Simulation summary

[r2SCAN] hexagonal Mn5Si3 (space group P63/mcm, #193), element: N: mean binding energy of N in the voids = -0.08 eV, swelling on filling with N = 2.5 %, energy above rivals once filled with N = 189 meV per atom, size of the change of volume for each N atom added = 2.6 Å³